Simulation summary

surface Si vacancy on Si-terminated LaSi2(101) (ThSi2 structure), lowest-energy displacement pattern found for the top atoms in the termination's own unit cell by RPBE + transition-state theory with r²SCAN vibrations (remark: the same calculation in r2SCAN missed its lab check on pure metals' adatoms; a lower path may exist; this form of the face wouldn't be stable in equilibrium) -> log10 of the surface-defect hopping diffusivity in cm²/s at 300 °C, transverse to [010] -15.1
the Ti adatom on Si/Ti-terminated C54 TiSi2(100), ideal cut, with a the shortest axis and c the longest by r²SCAN + transition-state theory with r²SCAN vibrations (remark: this method missed its lab check on pure metals' adatoms; a lower path may exist; may depend on the cell's size; uses lower magnetic states in which it wasn't relaxed; this ideal face wouldn't be stable in equilibrium; the path runs obliquely to this direction) -> log10 of the surface-defect hopping diffusivity in cm²/s at 300 °C, transverse to [0-11] -18.6